With r2SCAN on r2SCAN+rVV10 geometries, we obtain for a freestanding (100)-oriented tetragonal HfO$_{2}$ (P42/nmc) thin film with a thickness of 8 cation layers (orientation given for a 3.6 × 3.6 × 5.2 Å bulk cell, each surface carrying 1 adsorbed HCl per 37 Å²) (remark: not checked against measurements; rough, as the bare film leaves this phase) a [E(slab + n HCl) − E(bare slab) − n E(HCl)]/n of -1.808 eV.

Calculations on a freestanding (112)-oriented tetragonal Hf$_{0.5}$Zr$_{0.5}$O$_{2}$ (P42/nmc) thin film with a thickness of 8 cation layers (indices defined for lattice constants 3.6, 3.6, 5.2 Å, hafnium and zirconium occupying alternate planes, double-sided adsorption with 3 H$_{2}$O per side in a 37 Å² cell) with r2SCAN+rVV10 (remark: this method missed its lab check; it may have no barrier to the lower form; rough, as the bare film leaves this phase; only metastable) yield a [E(slab + n H$_{2}$O) − E(bare slab) − n E(H$_{2}$O)]/n of -1.535 eV.

With r2SCAN+rVV10, we obtain for a free-standing (011) film of 12 cation layers cut from polar orthorhombic (Pca21) ZrO2 (polar axis c, with 1 × (F⁻ added on the positive face and O replaced by F on the negative face) per 38 Å² cell) (remark: not checked against measurements; rough, as the bare film leaves this phase) an energy change relative to the clean slab per surface charge pair added, with HF uptake and H$_{2}$O release (negative if favourable) of -2.553 eV.